Simulation summary

## elementary step HCOOH* ⟶ COOH* + H* on an Ir(111) surface precovered with hexafluoroacetylacetonate at 1.9 nm⁻², 1.61 nm² cell, hfac: hexafluoroacetylacetonate
RPBE//rev-vdW-DF2 results
remark: not checked against measurements
energy change of the surface reaction, each species adsorbed on its own: 0.04 eV

## bond-breaking step that turns adsorbed CH2C(O)CHC(CH2)O into adsorbed CH2C(O)CHC(CH)O plus hydrogen adatom on Al/Ru-terminated RuAl(110)
r²SCAN+rVV10//rev-vdW-DF2 results
remark: not checked against measurements; the slab's lower magnetic state isn't used
energy change of the surface reaction, each species adsorbed on its own: -0.35 eV